{"formula": "Ni3PtCo3Fe", "sg": "P-4m2", "case": "+1.6% uniaxial deformation along [001]", "xc": "GGA-PBEsol", "mean strain normal to the load axis [%]": -0.601}
{"formula": "ordered Hf0.5Zr0.5O2", "sg": "P-4m2", "case": "+3% uniaxial deformation along [110]", "xc": "GGA-PBEsol", "mean strain normal to the load axis [%]": -0.526}
{"formula": "sigma-Ta2Al", "sg": "P42/mnm", "case": "+1% uniaxial strain along [110]", "xc": "GGA-PBEsol", "mean strain normal to the load axis [%]": -0.256}
{"formula": "α-lithium metagallate", "sg": "R-3m", "case": "-0.5% uniaxial deformation along [0001]", "xc": "GGA-PBEsol", "mean strain normal to the load axis [%]": 0.054}
{"formula": "IrFe2OsTa4", "sg": "R-3m", "case": "-1.2% uniaxial deformation along [0001]", "xc": "GGA-PBEsol", "mean strain normal to the load axis [%]": 0.438}
{"formula": "SrSn2Si2", "sg": "P-3m1", "case": "+1.5% uniaxial strain along [0001]", "xc": "GGA-PBE", "mean strain normal to the load axis [%]": -0.286}
{"formula": "GaIn3TeSe3", "sg": "P3m1", "case": "-1% uniaxial deformation along [11-20]", "xc": "PBE+D3(BJ)", "mean strain normal to the load axis [%]": 0.269}
{"formula": "Ti5RuAlC3", "sg": "R3m", "case": "+3% uniaxial strain along [0001]", "xc": "LDA", "mean strain normal to the load axis [%]": -0.642}
{"formula": "HfVSSe3", "sg": "P3m1", "case": "-1% uniaxial deformation along [11-20]", "xc": "PBE+D3(BJ)", "mean strain normal to the load axis [%]": 0.211}
{"formula": "Zn5MgO6", "sg": "P-3m1", "case": "-2% uniaxial deformation along [11-20]", "xc": "GGA-PBE", "mean strain normal to the load axis [%]": 0.636}
{"formula": "lutetium orthotantalate", "sg": "P2/c", "case": "+0.75% uniaxial deformation along [100]", "xc": "GGA-PBE", "mean strain normal to the load axis [%]": -0.365}
{"formula": "CaBaF2Cl2", "sg": "P4mm", "case": "-1.6% uniaxial deformation along [001]", "xc": "LDA", "mean strain normal to the load axis [%]": 0.624}
{"formula": "MoWTi2Te8", "sg": "P-6m2", "case": "-0.8% uniaxial deformation along [1-100]", "xc": "rev-vdW-DF2", "mean strain normal to the load axis [%]": 0.239}
{"formula": "Mo2V2S5Se3", "sg": "P3m1", "case": "-1.6% uniaxial strain along [1-100]", "xc": "PBE+D3(BJ)", "mean strain normal to the load axis [%]": 0.320}
{"formula": "ordered Al0.5In0.5Sb", "sg": "P-4m2", "case": "+1.5% uniaxial deformation along [001]", "xc": "LDA", "mean strain normal to the load axis [%]": -0.507}
{"formula": "SnSi5C6", "sg": "P3m1", "case": "-1% uniaxial deformation along [0001]", "xc": "GGA-PBE", "mean strain normal to the load axis [%]": 0.111}
{"formula": "Al2Ga2N3As", "sg": "P3m1", "case": "-2% uniaxial deformation along [11-20]", "xc": "GGA-PBE", "mean strain normal to the load axis [%]": 0.491}
{"formula": "SrLi4Se2I2", "sg": "P4/mmm", "case": "+1% uniaxial deformation along [110]", "xc": "GGA-PBEsol", "mean strain normal to the load axis [%]": -0.268}
{"formula": "Sn2Ni2ZrHf", "sg": "R3m", "case": "-1% uniaxial deformation along [0001]", "xc": "LDA", "mean strain normal to the load axis [%]": 0.276}